We ran r2SCAN on Mg3TeSe2 (space group Immm) (+1% biaxial strain in the (010) plane) and found that its volume per atom is 22.7 Å³ per atom.
We ran r2SCAN-L on RhPt₃ intermetallic (space group Pm-3m, No. 221) and found that its electronic density of states near the Fermi level (within about 0.2 eV) is 1.866 states/eV per atom and its mean Fermi velocity ⟨vF⟩ is 3.276 10⁵ m/s.
When C₉H₈INO₂S (space group P-1, No. 2) (at 1.5 GPa) is calculated with r2SCAN50+SOC, the calculated band gap Eg is 5.86 eV.
When Sr₂Pt₃ZnSb₄ (strontium platinum zinc antimonide) (space group P-4m2, No. 115) is calculated with PET-OMat-S (machine-learned potential), the E_f is -0.70 eV per atom.
When ErCu₂As₂ (erbium copper arsenide) (space group P-3m1, No. 164) is calculated with r2SCAN, the volume per atom is 18.3 Å³ per atom.
When Ca₂HfTiO₆ (calcium hafnium titanium oxide) (space group P4/mcc, No. 124) is calculated with PBEsol, the volume per atom is 11.9 Å³ per atom.
We ran r2SCAN on BaCu2P2 (space group P4/nmm) (+3% biaxial strain in the (001) plane) (remark: doubtful) and found that its distance from Cu to its farthest first-shell neighbor is 2.570 Å.
When Y₂TiCoSi₂ (yttrium titanium cobalt silicide) (space group P-4m2, No. 115) is calculated with PET-OMat-S (machine-learned potential), the lowest zone-center optical phonon frequency (negative if imaginary) is 85.78 cm-1.
We ran PBEsol on Ca₄Ga₃Ge (calcium gallium germanide) (space group Pmm2, No. 25) and found that its E_f is -0.55 eV per atom.
When cubic thallium monobromide (space group Pm-3m, No. 221) is calculated with HSE06, the calculated band gap Eg is 2.69 eV. In experiments on it, the band gap is 2.66 eV (indirect).
When Ca2GaSe4 (space group P21/c) is calculated with PBEsol, the mean radius of the first coordination shell around the calcium site is 3.163 Å.
When Zn₂SnGeN₄ (space group Pmn2₁, No. 31) (+1.5% biaxial strain in the (010) plane) is calculated with PBEsol, the calculated band gap Eg is 0.54 eV.
We ran PET-MAD-S 1.6 (machine-learned potential) on Y₂ZrIr₃ intermetallic (space group P4/mmm, No. 123) (-2% biaxial strain in the (001) plane) and found that its E_strain is 8.341 meV atom⁻¹ and its average in-plane stress (tensile positive) is -3.620 GPa.
We ran HSE06 on MgSn₂As₂ (magnesium tin arsenide) (space group Cmc2₁, No. 36) (on the lattice of MgSn2Sb2) and found that its calculated band gap Eg is 0.00 eV.
When CrMnAs (chromium manganese arsenide) (space group P4/nmm, No. 129) is calculated with PBEsol+DMFT, the largest local d moment surviving at long times in the paramagnet is 2.156 μB and the highest instantaneous on-site magnetic moment of the d electrons is 2.805 μB.
When In₆NP₄As (space group P3m1, No. 156) is calculated with WC (remark: doubtful: it includes the strain energy of another functional's geometry), the E_f is -0.08 eV per atom.